DFT results

PET-OMAD-S (machine-learned potential) predicts that rock salt GaP (space group Fm-3m, No. 225) has a shear modulus (Hill average) of 30.81 GPa, a Young's modulus (Hill average) of 82.33 GPa, an energy relative to the zinc blende structure of 340.6 meV/atom, a Poisson's ratio (Hill average) of 0.336, a longitudinal speed of sound in a polycrystal of 4.958 km/s and a transverse speed of sound in a polycrystal of 2.464 km/s. As measured, GaP (F-43m) has a shear modulus of 56 GPa (polycrystal, 298 K), a Young's modulus of 142 GPa, a Poisson's ratio of 0.305 (298 K), a longitudinal speed of sound of 6.32 km/s (298 K) and a transverse speed of sound of 3.75 km/s.
GFN1-xTB (tight binding) predicts that In2Ga3AlP6 (space group P3m1) has a shear modulus (Hill average) of 32.42 GPa, a Young's modulus (Hill average) of 84.41 GPa, an elastic constant C11 of 115.4 GPa, an elastic constant C12 of 52.84 GPa, an elastic constant C13 of 38.56 GPa and an elastic constant C33 of 149.0 GPa.